First-principles data

InP [F-43m], in shear on (001) along [100], other stresses relaxed by DFT-r2SCAN → volume strain ε<sub>V</sub> under 21% applied shear strain -0.4 %, volume strain ε<sub>V</sub> under 24.5% applied shear strain -0.7 %, volume strain ε<sub>V</sub> under 28% applied shear strain -1.1 %, volume strain ε<sub>V</sub> under 29.8% applied shear strain -1.6 %
bare Cu(111) surface, reaction C2H3O2* → C2H3O* + O* at a full inhibitor layer of acetic acid (bound by AcOH → C2H3O2* + ½ H2; 6.7 per nm²), A = 1.48 nm² per cell by r²SCAN+rVV10 → Bader net atomic charge of the reacting Cu at the saddle point 0.22 e, Bader net atomic charge of the reacting C at the saddle point 0.90 e, Bader net atomic charge of the reacting O at the saddle point -0.98 e
gas-phase dissociation AsPhCl2 → AsPhCl + Cl by ωB97M-V//ωB97X-D3(BJ) (remark: not checked against measurements) → 0 K bond dissociation energy 3.19 eV
amorphous InGaZnO<sub>4</sub>, H atom (neighbours Ga at 1.65 Å (which has 3 O), Zn at 1.72 Å (3 O); nearest O at 2.75 and 2.85 Å) at an O vacancy holding one H (charge 0; as H on metal; the missing O was bonded to 1 Ga and 2 Zn; nearest metals Ga at 1.7 Å, Zn at 2.1 Å, In at 2.6 Å, Zn at 3.0 Å and Zn at 3.4 Å) by HSE06 on r²SCAN geometries (remark: a learned potential made the glass; this form is never the stable one in HSE06) → s-projected atomic spin population (PAW sphere) 0.007 electrons
corundum-type Ga<sub>2</sub>O<sub>3</sub>, Ta-for-Ga substitution, charge state +2, free-carrier scattering neglected, defect concentration 1 × 10²⁰ cm⁻³, directionally averaged by r²SCAN + T-matrix and Boltzmann transport (remark: this method missed its lab check on dopants that give free carriers; the defect's scattering is probably a little low) → lattice thermal conductivity κ<sub>L</sub> at 300 K including only the force-constant perturbation of the defect 14.8 W/m·K
Os [P6<sub>3</sub>/mmc, no. 194], unsupported nanowire of diameter 2.12 nm with its axis along [2-1-10], made, 69 atoms in one repeat length by PBEsol on rescaled r²SCAN geometries (remark: not checked against measurements) → formation energy per atom relative to the parent bulk crystal at 0 K 0.641 eV per atom, surface excess energy based on nominal area at 0 K 3.91 J/m^2
gaseous GaCl(NMe3)⁻, doublet, anion of: chloro(trimethylamine)gallium by ωB97X-D3(BJ) (remark: more diffuse functions might bind the anion more; the ion is at best metastable) → distance between Ga and Cl 2.459 Å, distance between Ga and N 2.589 Å, Cl–Ga–N angle 84 °
dissociation of adsorbed HCO into adsorbed CO and H on the Co/Si-terminated CoSi(100) surface by optB88-vdW//rev-vdW-DF2 (remark: not checked against measurements) → ΔE<sub>r</sub> (each adsorbed species calculated separately) -0.77 eV
polar o-Hf<sub>0.5</sub>Zr<sub>0.5</sub>O<sub>2</sub> co-doped on the cation sublattice with Al (6.25%) and Ta (6.25%), (001) epitaxial film, -2% biaxial strain, alloy modeled by one Hf<sub>14</sub>Zr<sub>14</sub>Al<sub>2</sub>Ta<sub>2</sub>O<sub>64</sub> SQS by DFT (LDA) (remark: not checked against measurements) → theoretical energy gap (counting any defect levels) 3.64 eV
an O dangling bond (backed by one Si) with added CH3 near the interface of SiO2 on Si(001), 4.0 Å into the amorphous SiO2 from interface 1 by DFT-HSE06 (remark: one site in one model) → net magnetic moment (spin only) in charge state 0 0.00 Bohr magnetons
the reaction SiFN(CH3)2* → SiN(CH3)2* + F* on Ru/Si-terminated CsCl-type RuSi(110) by harmonic transition-state theory on RPBE//rev-vdW-DF2 → log10 k<sub>fwd</sub> (s⁻¹) at 200 °C 7.7, log10 k<sub>fwd</sub> (s⁻¹) at 300 °C 8.9, log10 k<sub>fwd</sub> (s⁻¹) at 400 °C 9.7, log10(k<sub>rev</sub>/s⁻¹) at 300 °C, per site at unit coverages 10.5
amorphous organosilicate dielectric (SiCOH) averaging 0.33 methyl groups per silicon atom (simulated as Si<sub>30</sub>C<sub>10</sub>O<sub>55</sub>H<sub>30</sub>), reaction Si-CH3 + NH3 → Si-NH2 + CH4 of one molecule with one Si-CH3 bond, at the transition state for a single 1.83 Å bond selected for its low TS energy, attacked Si coordinated by 3 O and 1 C, leaving C by 3 H and 1 Si at 110°, 111° and 112° to that bond by r²SCAN+rVV10 (remark: the glass is a bond-switching model) → atoms-in-molecules (AIM) charge on the Si undergoing attack 3.18 e, Bader charge q(C) of the leaving atom -0.54 e, QTAIM charge of the molecule's N atom -1.52 e, Bader effective charge of the H atom that undergoes transfer 0.44 e
H<sub>2</sub>(ads) → 2 H(ads) on acac-covered Ru(0001) (1.9 ligands nm⁻²), 1.59 nm² cell, acac: acetylacetonate by harmonic transition-state theory on r²SCAN+rVV10//rev-vdW-DF2 (remark: the same calculation in rev-vdW-DF2 missed its lab check on clean surfaces' barriers; an adsorbed state may be short-lived) → log10 k<sub>fwd</sub> (s⁻¹) at 200 °C 11.9, log10 k<sub>fwd</sub> (s⁻¹) at 300 °C 12.2, log10 k<sub>fwd</sub> (s⁻¹) at 400 °C 12.4
β-Si<sub>3</sub>N<sub>4</sub> [P6<sub>3</sub>/m, no. 176], complex of a P-for-Si substitution and interstitial H, lowest-energy configuration for each charge state by DFT-r2SCAN (remark: not checked against measurements) → algebraically smallest eigenvalue of P<sub>ij</sub>, the elastic dipole tensor, in the 0 charge state (positive if the crystal expands) -5.9 eV, middle principal value of the elastic dipole tensor P<sub>ij</sub> at q = 0 (positive = expands the crystal) 6.3 eV, P<sub>1</sub> in the 0 charge state (elastic dipole principal values ordered P<sub>1</sub> ≥ P<sub>2</sub> ≥ P<sub>3</sub>, positive for dilatation of the crystal) 10.7 eV
[PtCl3(OH)2(H2O)]⁻(aq), octahedral, singlet by ωB97M-V/SMD//B3LYP-D4 with no outer waters (remark: a species may have a lower form) → E<sub>HOMO</sub> -9.798 eV, LUMO energy (may be a diffuse state) -0.818 eV, solvation energy ΔE<sub>solv</sub> in implicit solvent -275.5 kJ/mol, dipole moment in the center-of-mass frame 9.21 D
bare Pd(111) surface, reaction SiMe3(NMe2) → SiMe3* + NMe2* (dissociative adsorption), A = 1.05 nm² per surface cell by r²SCAN+rVV10 (remark: r2SCAN+rVV10's magnetism here may be an artefact) → zero-point vibrational energy (ZPVE) correction to the barrier height, measured from the adsorbed state -0.04 eV, ZPE correction to the apparent activation barrier, measured from the separated reactants -0.06 eV, change in the pre-reaction adsorption energy on including ZPE -0.02 eV, ΔZPE of reaction (separated reactants → product) -0.06 eV
N on O's site in amorphous In-Ga oxide (In:Ga = 1:1), at an O site originally bonded to Ga at 1.83 Å, In at 2.11 Å, In at 2.16 Å by DD-PBE0 (remark: a learned potential made the glass; not checked against measurements, and a related check on crystals missed; a single hole may be bound too weakly; one site in one model) → (+1/0) level's depth below the conduction band minimum 1.26 eV, (0/-1) level's depth below the conduction band minimum 1.11 eV, (+1/0) level relative to the valence band maximum 2.24 eV, (0/-1) level relative to the valence band maximum 2.40 eV
a single Rh adatom on monolayer 1T-PtSe2, unreacted with the surface by DFT-PBEsol (remark: the same calculation in r2SCAN+rVV10 missed its lab check) → single-atom adsorption strength relative to the gas-phase atom (higher = more strongly bound) 3.86 eV
4-layer stack of BN in Ab Bc Cb Bc stacking, atomic planes listed from the bottom, A/B/C for anions and a/b/c for cations by optB86b-vdW (remark: not checked against measurements) → unit-cell parameter frozen at the single-layer value 2.510 Å, per-interface interlayer cohesive energy 25.21 meV/Å², electrostatic potential difference (vacuum above minus vacuum below) 143.8 mV, OOP 2D polarization (positive when pointing up) 1.273 pC/m
alpha-Al2O3 [R-3c], C on O's site next to interstitial Cu, charge -1, C1 symmetry, local vibrational mode: the highest of 2 by DFT-r2SCAN → KE(defect C)/KE(mode) 0.82, fractional contribution to the kinetic energy of the mode from one aluminum atom located 1.86 Å from the defect carbon 0.06, fractional contribution to the kinetic energy of the mode from one aluminum atom located 1.89 Å from the defect carbon 0.04, tilt of the defect C atom's oscillation direction away from the c-axis 45 °
gaseous RhH(CO)4⁺, doublet, cation of: tetracarbonylhydridorhodium by ωB97X-D3(BJ) → distance between Rh and H 1.556 Å, shortest centre–ligand Rh–C bond distance 1.997 Å, longest center-to-ligand Rh–C distance 2.098 Å, smallest ∠(C–Rh–C) 96 °, θ<sub>max</sub>(C–Rh–C) 159 °, smallest C–Rh–H bond angle 82 °
W_5 on single-layer MoS<sub>2</sub>, most favorable lying-down configuration by r²SCAN+rVV10 (remark: the program warned about an electronic state; the flat form isn't level) → minimum W–W distance within the cluster 2.35 Å, distance to the nearest surface S atom 2.25 Å, overall charge state of the cluster from Bader charge analysis 2.23 e, m<sub>s</sub> of the cluster (Hirshfeld, net) 0.0 Bohr magnetons, E<sub>adh</sub> (vs. isolated cluster at its as-adsorbed geometry, positive if bound) 6.30 eV
Cu atom dissolved interstitially in amorphous TiN, relaxed from the largest voids, site-averaged by DFT-r2SCAN (remark: a learned potential made the glass) → Bader charge of Cu at its equilibrium site 0.11 e, Bader volume of Cu at its equilibrium site 12.7 Å³, m_Cu at the local minimum 0.0 Bohr magnetons, relaxed NN distance around Cu 1.94 Å
amorphous In-Zn oxide (In:Zn = 1:2), In atom (bonded to 6 O; 3.66 Å from the defect) at an O vacancy (charge 0; the missing O was bonded to 2 In and 2 Zn; nearest metals Zn at 1.7 Å, In at 1.8 Å, In at 2.1 Å, Zn at 2.9 Å and Zn at 3.5 Å) by LAK on r²SCAN geometries (remark: such values missed their lab check, which had only other elements; a learned potential made the glass; it may ionize in a larger cell) → ¹¹⁵In NQCC (C_Q) 271 MHz